Computed values

PET-OMAD-S (machine-learned potential) gives SrCaPd<sub>2</sub>Al<sub>4</sub>Si<sub>2</sub> (C2, no. 5) a lowest optical phonon at the zone centre (negative if imaginary) of 74.73 cm⁻¹.
r²SCAN gives TlCuBrI (P3m1) a lowest optical phonon at the zone centre (negative if imaginary) of 18.82 cm⁻¹.
vdW-DF3-opt2 gives MgZnS2 (P-4m2) (-0.75% biaxial strain in the (001) plane) a lowest optical phonon at the zone centre (negative if imaginary) of 100.9 cm⁻¹.
PET-OMat-S (machine-learned potential) gives MgCoCl<sub>3</sub>I (P1, no. 1) a lowest optical phonon at the zone centre (negative if imaginary) of 35.53 cm⁻¹.
PET-OMat-S (machine-learned potential) predicts that FePt5 (Cmmm) has a lowest optical phonon at the zone centre (negative if imaginary) of 89.33 cm⁻¹.
PET-MAD-S 1.6 (machine-learned potential) gives RaAgSCl (P4/nmm) a lowest optical phonon at the zone centre (negative if imaginary) of 19.36 cm⁻¹.
r2SCAN+D3(BJ) gives carbon dioxide (CO<sub>2</sub>) (P4<sub>2</sub>/mnm, no. 136) (under an applied pressure of 2 GPa) a lowest optical phonon at the zone centre (negative if imaginary) of 129.2 cm⁻¹.
GGA-PBEsol predicts that SrCaO<sub>2</sub> (P-3m1, no. 164) has a lowest optical phonon at the zone centre (negative if imaginary) of 80.39 cm⁻¹, a mean electronic relative permittivity of 3.990, a long-wavelength refractive index (mean over directions) of 1.998 and a birefringence (extraordinary less ordinary index) of 0.052.
PET-OMat-S (machine-learned potential) gives Ir<sub>7</sub>Sn (Fm-3m, no. 225) a lowest optical phonon at the zone centre (negative if imaginary) of 85.56 cm⁻¹.
WC predicts that Ag<sub>6</sub>CdIn (P4/mmm, no. 123) has a lowest optical phonon at the zone centre (negative if imaginary) of 78.05 cm⁻¹.
GGA-PBEsol predicts that Ti4Ru5Al (P4/mmm) has a lowest optical phonon at the zone centre (negative if imaginary) of 72.29 cm⁻¹.
SevenNet-l3i5 (machine-learned potential) gives palladium silicide (Pd<sub>2</sub>Si) (P6<sub>3</sub>/mmc, no. 194) a lowest optical phonon at the zone centre (negative if imaginary) of -123.2 cm⁻¹.